First-principles data

The (100) facet of strontium orthotitanate (Sr2TiO4) (space group P2_1/c, no. 14) was studied in DFT-r2SCAN, where its IP equals 5.72 eV. Within DFT-r2SCAN, a (001)-oriented NaCuTe surface (space group P4/nmm, no. 129) is found to have an IP of 2.89 eV. Within DFT-r2SCAN, the (110) surface of zinc-blende InSb (space group F-43m) is found to have an IP of 4.73 eV. In experiments on the (110) surface of InSb (F-43m), the ionisation energy is 4.77 eV (single crystal, (110) face, 300 K, p-type, 5e14 cm-3, photoelectric emission). a (011)-oriented orthorhombic barium chloride surface (space group Pnma, no. 62) was studied in DFT-r2SCAN, where its IP equals 7.32 eV. The (100) facet of samarium nitride (SmN) (space group Fm-3m, no. 225) was studied in r2SCAN+rVV10 (remark: 4f levels left out), where its IP equals 3.25 eV. Within r2SCAN+D4, a (010)-oriented SiNBr surface (space group Pca2_1, no. 29) is found to have an IP of 6.85 eV. Within r2SCAN+rVV10, a (0001)-oriented Cs2CaS2 surface (space group R-3m, no. 166) is found to have an IP of 1.61 eV.